formula  symmetry  system  theory  remark  result
omega-Ta  -  -  GGA-PBEsol  -  density of states within about 0.4 eV of the Fermi level 1.000 states/eV per atom
tetragonal NbRuPt2  P4/mmm, tetragonal  H_{i}^0 defect, 32-site supercell  GGA-PBEsol  -  density of states within about 0.4 eV of the Fermi level 0.568 states/eV per atom
trigonal TaPt2SSe5  P3m1, trigonal  V_{Pt}^0 defect (next to 3 S and 3 Se), 36-site supercell  mBEEF  -  density of states within about 0.4 eV of the Fermi level 0.446 states/eV per atom
rhombohedral NaMoCl6  R-3, rhombohedral  Cl_{i}^0 defect, 32-site supercell  SCAN  -  density of states within about 0.4 eV of the Fermi level 0.302 states/eV per atom; spin polarisation near the Fermi level 93.14 %; net spin moment of the cell 3 μB; largest spin moment on one atom 0.959 μB
tetragonal RuGa  P4/mmm, tetragonal  V_{Ru}^0 defect, biaxial ε_∥ = -1.5% on (001), 32 atoms/cell  SOGGA11  -  density of states within about 0.4 eV of the Fermi level 0.769 states/eV per atom
trigonal ZrTiSe2Te2  P3m1, trigonal  S_{Te} defect (next to 3 Ti), 1 in every 8 substituted  rev-vdW-DF2  -  density of states within about 0.4 eV of the Fermi level 0.424 states/eV per atom
Ti2AlC MAX phase  P63/mmc  N substituting for C, 1 in 8  vdW-DF2  -  density of states within about 0.4 eV of the Fermi level 0.413 states/eV per atom
tetragonal Mg4Sc5Ni  P4/mmm, tetragonal  Cd_{Mg} defect (site 1 of 2), 12.5% Cd substitution  MS-B86bl  -  density of states within about 0.4 eV of the Fermi level 0.870 states/eV per atom
rutile VO2  P42/mnm, tetragonal  La_{V} defect, 1 in every 8 substituted  GGA-PBEsol  -  density of states within about 0.4 eV of the Fermi level 0.452 states/eV per atom; spin polarisation near the Fermi level 72.71 %; net spin moment of the cell 5.999 μB; largest spin moment on one atom 1.089 μB
rhombohedral YPt2Al  R-3m, rhombohedral  Al_{Pt}^0 defect, 32-site supercell  HSE  -  density of states within about 0.4 eV of the Fermi level 0.385 states/eV per atom
hexagonal PuCoAl  P-62m, hexagonal  W_{Pu} defect, 1 in every 9 substituted  r²SCAN  doubtful  density of states within about 0.4 eV of the Fermi level 1.130 states/eV per atom; spin polarisation near the Fermi level 47.09 %; net spin moment of the cell 33.98 μB; largest spin moment on one atom 4.934 μB
B2 CaPd  -  V_{Ca}^0 defect, 32-site supercell  SG4  -  density of states within about 0.4 eV of the Fermi level 0.413 states/eV per atom
orthorhombic ordered Hf0.75Ti0.25C  Pmmm, orthorhombic  -  LAK  -  density of states within about 0.4 eV of the Fermi level 0.118 states/eV per atom
HfRh2Zn  P4/mmm  neutral Hf vacancy, 32-atom cell  BEEF-vdW  -  density of states within about 0.4 eV of the Fermi level 0.315 states/eV per atom
tetragonal Y2Ru3CoSi4  P-4m2, tetragonal  V_{Ru}^0 defect (site 2 of 3), 30-site supercell  BEEF-vdW  -  density of states within about 0.4 eV of the Fermi level 0.502 states/eV per atom
trigonal NbSn3S8  P3m1, trigonal  Sb_{S} defect (site 3 of 8), 1 in every 24 substituted  rVV10  -  density of states within about 0.4 eV of the Fermi level 0.337 states/eV per atom